[DFT (LDA)] Ni6MnCr in P4/mmm, No. 123: calculated band gap = 0.00 eV
[r²SCAN-L] Ag2SrSeTe in P3m1, No. 156, -3% biaxial strain parallel to (10-10): calculated band gap = 0.68 eV